First-principles data

LaCu2BiO2Se2 [P4mm], arsenic on the selenium site (site 2 of 2), 1-in-8 replacement / r2SCAN (remark: doubtful) / net spin moment of the cell 0.333 μB / largest spin moment on one atom 0.040 μB
LaIn2Sn [P4/mmm], cadmium on the indium site, 1-in-16 replacement / v2-sregTM / density of states within about 0.4 eV of the Fermi level 0.508 states/eV per atom
LiBi3O4At2 [Amm2] / PBEsol / hole mass (harmonic mean over directions) 0.536 m_e / shear modulus (Hill average) 24.58 GPa / Young's modulus (Hill average) 61.99 GPa / Poisson's ratio (Hill average) 0.261 / longitudinal speed of sound in a polycrystal 2.943 km/s
BaCa3Sb2O [I4mm] / LDA / formation energy -1.81 eV per atom
YLuS3 [Cmcm], (110)-oriented surface, 3.6 Å thin film / PBEsol / ionization energy 5.45 eV
HfZr5N5 [C2/m], (100)-oriented surface, 4.8 Å thin film / r2SCAN+SOC / density of states within about 0.2 eV of the Fermi level 0.527 states/eV per atom
Sc2Zn2O5 [R3m] / r2SCAN / lattice constant a 3.341 Å / lattice constant c 34.06 Å
Rb3SbF6 [R3], tin on the antimony site, 1-in-4 replacement / AM05 (remark: doubtful: it includes the strain energy of another functional's geometry) / substitution energy 0.09 eV
YAuSi [P63mc], (11-20)-oriented surface, 10.6 Å thin film / PBEsol / density of states within about 0.2 eV of the Fermi level 0.377 states/eV per atom
hexagonal GeO2, lithium on the germanium site, 1-in-9 replacement / PBEsol / substitution energy 6.73 eV
Cs2AcYS4 [P2/m], arsenic on the sulfur site (next to 2 Ac and 1 Y), 1-in-16 replacement / r2SCAN / net spin moment of the cell 1 μB
Cd4S3Se [R3m] / r2SCAN+D3(BJ)-ATM / calculated widest gap near the Fermi level 1.170 eV / calculated gap between filled and empty levels 1.170 eV
Eu3B2O6 [R-3c], neutral missing boron atom, 44-atom host supercell, chemical potentials taken from the elemental phases / HSE06 (remark: doubtful: it includes the strain energy of another functional's geometry) / formation energy 3.50 eV
Ni5Al [P-62m], (10-10) surface, 3.7 Å film / EAM (force field) / surface energy 2.17 J/m²
Sc2AsS [R-3m] / r2SCAN / lattice constant a 3.782 Å / lattice constant c 18.53 Å
Hf3Mn2Ir [P4/mmm] / GAM / density of states within about 0.2 eV of the Fermi level 0.631 states/eV per atom / spin polarisation near the Fermi level -67.49 % / largest spin moment on one atom 0.772 μB